1. isolated Ag atom dissolved in a-SiOC (9% C, no H), charge state +1, averaged over the lowest-energy site in each cell: r²SCAN (remark: the glass is a bond-switching model) Ag Bader charge 0.76 e, net spin magnetization 0.0 Bohr magnetons
2. V_Si near the interface of ZrO2/SiO2 on Si(001), at a depth of 7.2 Å in the Si from interface 1, between its upper (001) surface and SiO2, site bound to 4 Si: TASK (remark: one site in one model; a nearby site is lower; a lower state of another sort isn't counted; the defect moves or rebonds away from this site; the same calculation in HSE06 missed its lab check) disproportionation energy U_eff for 2 D^q → D^(q+1) + D^(q−1), q = 0 0.38 eV
3. Ga-Zn-O in the amorphous phase (Ga:Zn at. ratio 2:1), Ga atom (bonded to 5 O; 3.84 Å from the defect) at interstitial H (charge -1; as H on metal; nearest metals Ga at 1.6 Å, Zn at 2.1 Å, Ga at 2.3 Å, Ga at 2.9 Å and Ga at 3.1 Å): LAK on r²SCAN geometries (remark: such values missed their lab check; a learned potential made the glass; usually not the lowest form at this charge; includes a lasting rearrangement of the glass; the sign means little, as η is near 1) ⁷¹Ga quadrupolar coupling constant C_Q 19.3 MHz
4. Ruddlesden-Popper Sr4Ti3O10 with 2 Ca for Sr in 2 formula units, lowest arrangement found, stress-free, space group Pc, the ideal Ruddlesden-Popper cell's axes a ≤ b: r²SCAN+rVV10 (remark: not checked against measurements; the Ruddlesden-Popper cell can't hold tilts that may lower it; the cell is polar, so this may be a frozen ferroelectric's response; includes local shifts around the defects) ionic polarization P_ion (nominal charges) 6.9 μC/cm²
5. bare Ir(111) surface, Si atom (bonded to 4 Br, and to Ir of the surface) of intact adsorbed SiBr4, adsorbed at an areal density of 0.98/nm²: PBEsol ΔSCF on r²SCAN+rVV10 geometries (remark: not checked against measurements; at best metastable, as a reacted form is lower) work-function-corrected Si 2p3/2 binding energy shift vs. Si with 4 bonded Br neighbours in SiBr4 vapour (Φ of the adsorbate-free surface added) -2.72 eV
6. (001) face of bare monoclinic ZrO2, ordered monolayer of the carboxylic acid C9H18O2 (R-COOH → RCOO* + H*, R = octyl, H* on a surface anion), Γ = 3.73 molecules nm⁻², 1/cell: rev-vdW-DF2 (remark: this kind of calculation missed its lab check; such changes were mostly too negative; the surface may rebuild to a lower form; includes a rearrangement of the surface) ΔWF upon coating (vacuum-level offset, band bending not included) -1.66 eV
7. zinc-blende GaP, point defect Si_P, charge 0, spin 1/2, about Cs symmetry, nucleus: P with 4 Ga at 2.36 to 2.37 Å, 3.88 Å from the atom with the most spin, mean of 2 alike: HSE (remark: probably depends on the cell's size; sensitive to the k-mesh; the isotropic part lacks core polarization) weakest principal phosphorus-31 hyperfine coupling -2.97 MHz, intermediate-magnitude principal value of the ³¹P hyperfine tensor -4.82 MHz, largest-magnitude principal value of the ³¹P hyperfine tensor 60.2 MHz
8. In-Zn-O in the amorphous phase (In:Zn at. ratio 1:2), hydroxyl's O at interstitial H (charge +1): LAK with a full core hole on r²SCAN geometries (remark: such values missed their lab check; a learned potential made the glass; some sites aren't minima in HSE06; some sites include a lasting rearrangement of the glass) average O K-edge XAS onset for the 9 atoms with 1 In and 2 Zn nearest neighbors (σ_abs = 0.25 Mb, 1 eV broadening, calibrated against the measured peak of ZnO) 533.38 eV, O K-edge onset for O bonded to 3 Zn (σ = 0.25 Mb, 1 eV broadening, calibrated to expt. ZnO peak, avg. of 6 sites) 533.58 eV, centroid of the O K-edge X-ray absorption spectrum between 528 and 548 eV, broadened by 1 eV, aligned to the experimental peak of ZnO and averaged over 27 sites 539.45 eV, O K-edge absorption centroid (528–548 eV, 1 eV broadening, calibrated to the measured ZnO peak, minimum over 27 sites) 539.07 eV, O K-edge absorption centroid (528–548 eV, 1 eV broadening, calibrated to the measured ZnO peak, maximum over 27 sites) 539.95 eV, 1σ spread of the O K-edge absorption centroid over 27 sites 0.26 eV
9. In2O3 with an amorphous structure, O atom (bonded to 3 In; 3.49 Å from the defect) at interstitial H (charge -1; as a hydroxyl; nearest metals In at 2.7 Å, In at 2.8 Å, In at 2.9 Å, In at 3.2 Å and In at 3.7 Å): r²SCAN (remark: such values missed their lab check; a learned potential made the glass; metals trap two of the electrons, and in HSE06 such forms are almost never as stable as charge +1) ¹⁷O QCC (C_Q) 4.89 MHz, electric-field-gradient (EFG) asymmetry η 0.45
10. α-As2Te3 [C2/m], point defect K_As, at the 4i position with 3 Te nearest neighbours at 2.67 Å on average: DD-RSH-CAM (remark: a lower state may be missing; a further charge may be stable; this method missed its lab check) maximum stable charge state 0.00 e, lowest value of q among the stable charge states -2 e
11. Mo substituting for one Ti atom at a depth of 5.1 Å in Si/Ti-terminated Ti5Si3(0001): rev-vdW-DF2 z(Mo) − z(top atoms of clean surface) -5.11 Å, Mo displacement from the ideal lattice site 0.13 Å, minimum Mo–Si interatomic distance 2.57 Å, minimum Mo–Ti interatomic distance 3.05 Å, Bader charge of the molybdenum atom -0.14 e, largest atomic displacement in the host lattice 0.07 Å
12. the gas-phase ligand exchange PtH(MeCp)(CH3)2 + AlH3 → PtH2(MeCp)(CH3) + AlH2(CH3): r²SCAN-D4//ωB97X-D3(BJ) (remark: not checked against measurements) H(products) − H(reactants) at 298 K -66.8 kJ/mol